TS1 for Ge–Si bond cleavage in Ge(SiH3)(OH)2-SiH3 (SiGe cluster model) by aqueous OH⁻, 1 further explicit water, etchant at 1 mol/L, associative path; at this point: Ge-O forms and H transfer
functional: B3LYP-D4/C-PCM
r(Ge–Si_leaving): 2.391 angstrom
absolute value of the imaginary frequency: 667 cm^-1
interatomic distance r(Ge-O) for the developing bond: 2.773 angstrom
angle between the forming bond and the leaving-group bond: 75 deg

transition state in the aqueous cleavage of the Ge-Si bond of Ge(SiH3)2(OH)-SiH3 (a cluster model of SiGe) by water (helped by H3PO4), 3 further explicit waters, etchant at 1 mol/L, direct path with no adduct; at this point: Ge-O forms, Ge-Si breaks and 2 H transfers
functional: B3LYP-D4/C-PCM
r(Ge–Si_leaving): 3.545 angstrom
absolute value of the imaginary frequency: 506 cm^-1
interatomic distance r(Ge-O) for the developing bond: 1.884 angstrom
angle between the forming bond and the leaving-group bond: 157 deg